First-principles data

When the La-Ni-Ga compound LaNiGa<sub>5</sub> [P4/mmm] is calculated with PBEsol+DMFT, the highest long-lived on-site d-electron moment in the paramagnetic (PM) phase is 0.038 Bohr magnetons, the largest instantaneous d-shell magnetic moment is 0.999 Bohr magnetons and the ratio of the quasiparticle effective mass to the band mass is 1.050.
When the Mn-Ru-Ga compound MnRu<sub>2</sub>Ga [R-3m] is calculated with PBEsol+DMFT, the highest long-lived on-site d-electron moment in the paramagnetic (PM) phase is 2.766 Bohr magnetons and the largest instantaneous d-shell magnetic moment is 3.105 Bohr magnetons.